Compound; System; Method; Remark; Result
amorphous In-Zn oxide (In:Zn = 1:2); "Zn atom (bonded to 4 O; 3.85 Å from the defect) at an O vacancy (charge 0; the missing O was bonded to 1 In and 3 Zn; nearest metals Zn at 1.6 Å, In at 1.6 Å, Zn at 2.2 Å, Zn at 2.8 Å and In at 3.3 Å)"; HSE06 on r2SCAN geometries; "such values missed their lab check; a learned potential made the glass; it may ionize in a larger cell"; QCC C_Q for Zn-67 -21.4 MHz
amorphous oxide of In and Zn in the atomic ratio 1:5; "Zn atom (bonded to 4 O; 2.49 Å from the defect) at interstitial H (charge -1; as a hydroxyl; nearest metals Zn at 2.4 Å, Zn at 2.5 Å, Zn at 2.7 Å, Zn at 2.8 Å and Zn at 2.8 Å)"; r²SCAN; "such values missed their lab check; a learned potential made the glass; it may ionize in a larger cell; metals trap two of the electrons, and in HSE06 such forms are almost never as stable as charge +1"; "QCC C_Q for Zn-67 -15.1 MHz; EFG tensor asymmetry 0.27"
amorphous In-Ga-Zn oxide (In:Ga:Zn = 5:1:3); "Zn atom (bonded to 4 O; 3.37 Å from the defect) at an O vacancy with one H 2.5 Å away (charge -1; as H on metal; the missing O was bonded to 3 In and 1 Zn; the metals nearest to the vacant site are In at 1.6 Å, In at 1.8 Å, Zn at 2.7 Å, In at 2.7 Å and In at 3.3 Å)"; HSE06 on r2SCAN geometries; "such values missed their lab check; a learned potential made the glass; metals trap two of the electrons, and in HSE06 such forms are almost never as stable as charge +1"; QCC C_Q for Zn-67 -6.7 MHz
amorphous phase of In-Ga-Zn-O with 2:1:3 cation stoichiometry; Zn atom (bonded to 4 O at 1.90 to 2.08 Å), pristine structure from quench run 3; LAK on r2SCAN geometries; "such values missed their lab check; a learned potential made the glass; the sign means little, as η is near 1"; QCC C_Q for Zn-67 17.7 MHz
amorphous oxide of In and Zn in the atomic ratio 1:1; "Zn atom (bonded to 4 O; 3.42 Å from the defect) at an O vacancy holding two H (charge 0; as two H on metals; the missing O was bonded to 3 In; nearest metals In at 1.9 Å, In at 2.3 Å, In at 2.4 Å, Zn at 3.2 Å and Zn at 3.3 Å)"; LAK on r2SCAN geometries; "such values missed their lab check; a learned potential made the glass; includes a lasting rearrangement of the glass"; QCC C_Q for Zn-67 13.9 MHz
amorphous Ga-Zn oxide (Ga:Zn = 1:5); "Zn atom (bonded to 4 O; 2.96 Å from the defect) at interstitial H (charge +1; as a hydroxyl; nearest metals Zn at 2.3 Å, Zn at 2.5 Å, Zn at 2.5 Å, Zn at 2.6 Å and Zn at 2.7 Å)"; LAK on r2SCAN geometries; "such values missed their lab check; a learned potential made the glass"; QCC C_Q for Zn-67 12.6 MHz
amorphous oxide of Ga and Zn in the atomic ratio 1:1; "Zn atom (bonded to 4 O; 3.71 Å from the defect) at an O vacancy holding one H (charge +1; as H on metal; the missing O was bonded to 1 Ga and 3 Zn; nearest metals Zn at 1.9 Å, Zn at 1.9 Å, Ga at 2.0 Å, Zn at 2.4 Å and Zn at 3.7 Å)"; LAK on r2SCAN geometries; "such values missed their lab check; a learned potential made the glass"; QCC C_Q for Zn-67 33.2 MHz
amorphous oxide of In and Zn in the atomic ratio 1:3; "Zn atom (bonded to 5 O; 3.82 Å from the defect) at an O vacancy holding one H (charge -1; as H on metal; the missing O was bonded to 1 In and 3 Zn; nearest metals Zn at 1.9 Å, Zn at 2.0 Å, Zn at 2.1 Å, In at 2.2 Å and Zn at 3.1 Å)"; HSE06 on r2SCAN geometries; "such values missed their lab check; a learned potential made the glass; it may ionize in a larger cell; metals trap two of the electrons, and in HSE06 such forms are almost never as stable as charge +1"; QCC C_Q for Zn-67 25.2 MHz